Calculated properties

Within PBEsol, a film, in (110) orientation, of In (thickness: approx. 15 Å) is found to have a density of states within about 0.2 eV of the Fermi level of 0.443 states/eV per atom. Within PBE, the (1 0 0) face of tetragonal calcium nitride CaN2 (I4/mmm) (d_slab = 9.0 Å) is found to have a work function of 2.59 eV. Within PBEsol+D3(BJ), the (0 1 0) face of monoclinic ordered Ga0.75Al0.25As (Cm) (d_slab = 9.9 Å) is found to have an electron affinity of 3.95 eV. monoclinic Al2B3N2P3 (Cm) was studied in PBEsol, where its density of states within about 0.4 eV of the Fermi level equals 0.125 states/eV per atom. Within EAM (force field), orthorhombic Pt3Au2Ag intermetallic (Amm2) is found to have a lowest optical phonon at the zone centre (negative if imaginary) of 52.95 cm⁻¹. A two-dimensional structure of ordered NbTe0.75S0.25Se was studied in SevenNet-l3i5 (machine-learned potential), where its formation energy equals -0.68 eV per atom. The (0 0 1) face of α-SrSi2 (d_slab = 8.2 Å) was studied in r²SCAN+D3(BJ), where its surface energy equals 1.10 J/m². Within PBEsol, the (1 1 0) face of rock-salt ZrN (d_slab = 6.5 Å) is found to have a density of states within about 0.2 eV of the Fermi level of 0.465 states/eV per atom. orthorhombic Cs4NaAgTa2S8 (F222) was studied in r²SCAN+rVV10 (remark: doubtful: it includes the strain energy of another functional's geometry), where its energy of mixing from Cs2AgTaS4 and Cs2NaTaS4 in the Fddd structure equals 10.96 meV/atom. A neutral oxygen vacancy (4-fold site) in hexagonal ScBiO2S (P-6m2) (pure-element reservoirs, 30-atom supercell) was studied in MACE-MPA-0 (machine-learned potential), where its formation energy equals 3.73 eV. Within r2SCAN, NbW2 (Fmmm) is found to have a density of states within about 0.2 eV of the Fermi level of 0.433 states/eV per atom and a mean Fermi velocity of 7.926 10⁵ m/s. Within PBE, a zirconium substitutional on hafnium in rock-salt HfC (Fm-3m) (1-in-16 replacement) (remark: doubtful: it includes the strain energy of another functional's geometry) is found to have a substitution energy of 0.11 eV. Within PET-MAD-S 1.6 (machine-learned potential), the (11-20) face of trigonal ruthenium cobalt nickel germanide RuCoNiGe6 (P3m1) (d_slab = 6.1 Å) is found to have a surface energy of 1.03 J/m². Within PBE, a film, in (11-20) orientation, of AlBN2 (t_film ≈ 9 Å, surface ∥ parent {110}_cubic, outermost N → P) is found to have a mean distance to the nearest neighbour of 1.639 Å, a height between the outermost atoms of 8.902 Å and a distance from a replaced site to the nearest atom of the rest of the film of 1.962 Å. The (0001) face of rhombohedral Ag (R-3m) (d_slab = 14.2 Å) was studied in SCC-DFTB (tight binding), where its density of states within about 0.2 eV of the Fermi level equals 0.354 states/eV per atom. Within MACE-MPA-0 (machine-learned potential), tetragonal lanthanum aluminum germanide LaAlGe (I4_1md) is found to have a formation energy of -0.72 eV per atom. Within PBE+D3(BJ), monoclinic niobium tungsten telluride NbWTe4 (Cm) is found to have a lattice constant a of 13.51 Å, a lattice constant b of 3.588 Å, a lattice constant c of 6.194 Å, a density of 8.813 g/cm³, a mean distance to the nearest neighbour of 2.732 Å and a β of the conventional cell of 98.89 °. Within PBE, the (1 0 0) face of orthorhombic indium gallium telluride In2GaTe3 (Immm) (d_slab = 8.7 Å) is found to have a density of states within about 0.2 eV of the Fermi level of 0.462 states/eV per atom. A magnesium substitutional on indium in CuPt-ordered In0.5Al0.5P (1-in-7 replacement) was studied in PBE, where its lattice constant a equals 4.021 Å, its lattice constant c equals 20.03 Å, its mean distance from the doped site to its 4 nearest neighbours equals 2.504 Å and its change in volume per atom equals -0.722 %. Within r2SCAN, a zirconium substitutional on titanium in cubic SrTiO3 (Pm-3m) (1-in-7 replacement) is found to have a calculated widest gap near the Fermi level of 2.422 eV and a calculated gap between filled and empty levels of 2.422 eV. As measured, undoped SrTiO3 (perovskite, Pm-3m) has a band gap of 3.3 eV. triclinic Re3S4Cl (P-1) was studied in PBE+D3(BJ), where its volume equals 20.0 Å³ per atom. orthorhombic TiTaAl4 intermetallic (Amm2) was studied in PBEsol, where its density of states within about 0.4 eV of the Fermi level equals 0.438 states/eV per atom. The (001) surface of α-cristobalite SiO2 (P41212) (12.4 Å film) was studied in PBE, where its electron affinity equals 4.37 eV. In the lab, SiO2 (phase not stated) shows an electron affinity of 0.9 eV. Within r²SCAN+D3(BJ), monoclinic ordered BiSbTe1.25Se1.75 (P2/m) (remark: doubtful: it includes the strain energy of another functional's geometry) is found to have a formation energy of -0.29 eV per atom.